First-principles data

Crystal  Space group  Functional  Result
tetragonal MgCdTe2  I-42d  r²SCAN+rVV10 shifted to the HSE06 gap  refractive index at long wavelengths 2.46; electronic permittivity 6.04; refractive index at 589 nm 2.68; birefringence at long wavelengths 0.004; birefringence at 589 nm 0.006; onset of direct absorption at 1 per μm 2.48 eV
C24H32CdN4O14S2  P-1  r²SCAN+rVV10 shifted to the HSE06 gap  refractive index at long wavelengths 1.73; electronic permittivity 2.99; refractive index at 589 nm 1.77; birefringence at long wavelengths 0.333; birefringence at 589 nm 0.392; Abbe number 20
monoclinic lutetium titanate (Lu2Ti2O7)  P21  r²SCAN shifted to the HSE06 gap  refractive index at long wavelengths 2.17; electronic permittivity 4.70; refractive index at 589 nm 2.22; birefringence at long wavelengths 0.063; birefringence at 589 nm 0.068; Abbe number 29
cubic Rb2Pb2O3  I213  r²SCAN shifted to the HSE06 gap  refractive index at long wavelengths 2.10; electronic permittivity 4.43; refractive index at 589 nm 2.27; onset of direct absorption at 1 per μm 2.59 eV; computed onset above band gap 0.04 eV; onset of direct absorption at 10 per μm 3.16 eV
tetradymite-type Bi2Te2Se  R-3m  r²SCAN+rVV10 shifted to the HSE06 gap  refractive index at long wavelengths 4.53; electronic permittivity 20.5; refractive index at 589 nm 6.62; birefringence at long wavelengths 0.282; birefringence at 589 nm 1.127; onset of direct absorption at 1 per μm 1.12 eV
rhombohedral Ba4CaSe5  R-3m  r²SCAN+rVV10 shifted to the HSE06 gap  refractive index at long wavelengths 2.21; electronic permittivity 4.87; refractive index at 589 nm 2.34; birefringence at long wavelengths 0.007; birefringence at 589 nm 0.010; Abbe number 11
monoclinic Hf2ON2  C2/m  r²SCAN shifted to the HSE06 gap  refractive index at long wavelengths 2.50; electronic permittivity 6.26; refractive index at 589 nm 2.64; birefringence at long wavelengths 0.420; birefringence at 589 nm 0.558; Abbe number 13
orthorhombic KTl  Cmce  r²SCAN shifted to the HSE06 gap  refractive index at long wavelengths 4.73; electronic permittivity 22.4; refractive index at 589 nm 2.16; birefringence at long wavelengths 0.842; birefringence at 589 nm 0.201; onset of direct absorption at 1 per μm 0.57 eV